Calculated properties

With r2SCAN+rVV10, we obtain for Ni3CoV4Te8 [Pm] (remark: the magnetic order is undecided) a net magnetic moment μ of 0.00 μ_B/atom.

Calculations on Cu3AlO6 [Ia-3] with DFT (r2SCAN) yield a net magnetic moment μ of 0.00 μ_B/atom.

With DFT (r2SCAN), we obtain for Ni12Ga7GeAs4 [P1] a net magnetic moment μ of 0.00 μ_B/atom.

Calculations on Cu4FeTiO6 [Cm] with r2SCAN+U yield a net magnetic moment μ of 0.00 μ_B/atom.

Calculations on Zn3CoTe5 [P21] with r2SCAN+rVV10 yield a net magnetic moment μ of 0.03 μ_B/atom.

With r2SCAN+U, we obtain for NiCr3O6 [R-3] a net magnetic moment μ of 1.00 μ_B/atom.

With DFT (r2SCAN), we obtain for YRhWO6 [P-1] a net magnetic moment μ of 0.00 μ_B/atom.

Calculations on GeSiS [P2] with r2SCAN+rVV10 yield a net magnetic moment μ of 0.00 μ_B/atom.

With DFT (r2SCAN), we obtain for CuTiNbO5 [P21] a net magnetic moment μ of 0.00 μ_B/atom.

With DFT (PBEsol), we obtain for FePdAs3Se [P21] a net magnetic moment μ of 0.00 μ_B/atom.

With DFT (r2SCAN), we obtain for InGeRuO6 [P-31c] a net magnetic moment μ of 0.00 μ_B/atom.

With r2SCAN+rVV10, we obtain for NH4CrCl3 [Pnma] a net magnetic moment μ of 0.44 μ_B/atom.